DFT results

the intermediate in the aqueous cleavage of the Si-C bond of SiF3-C6H5 (a cluster model of a low-k film, as made or after a plasma) by water, 3 further explicit waters, in pure water, associative path; at this point: adduct by B3LYP-D4/C-PCM → Si–C(leaving group) distance 1.855 angstrom, Si–O distance to the incoming group 1.915 angstrom, bond angle between the newly attached and departing groups 93 °
vapor-phase GeH₂ insertion into a bond of SiH(CH₃)₃ producing CH₃GeH₂SiH(CH₃)CH₃ by ωB97X-D3(BJ) → Si–C bond distance (reacting bond, first reactant) 1.87 angstrom, Mayer bond index for the Si-C bond that reacts in the first reactant 1.11, Hirshfeld charge of Si in the first reactant 0.36 e
intermediate in the aqueous oxidation of the Si-C bond of Si(OH)2F-CH2SiH3 (a cluster model of SiC or SiCO) by H2O2 with F⁻, 3 further explicit waters, etchant at 1 mol/L, its parts already together, multistep oxidation; at this point: adduct by B3LYP-D4/C-PCM → Si–C(leaving group) distance 1.872 angstrom
first intermediate in the aqueous oxidation of the Si-C bond of Si(OH)F2-CH2SiH3 (a cluster model of SiC or SiCO) by peracetic acid, 3 further explicit waters, etchant at 1 mol/L, multistep oxidation; at this point: adduct by B3LYP-D4/C-PCM → Si–C(leaving group) distance 1.870 angstrom
the first transition state in the aqueous cleavage of the Si-C bond of SiF3-CH=CH2 (a cluster model of a low-k film, as made or after a plasma) by HF, 3 further explicit waters, etchant at 1 mol/L, associative path; at this point: Si-F forms and H transfer by B3LYP-D4/C-PCM → Si–C(leaving group) distance 1.829 angstrom, absolute value of the imaginary frequency 179 cm-1, d(Si–F) of the forming bond 2.373 angstrom, entering group–reaction centre–leaving group angle 81 °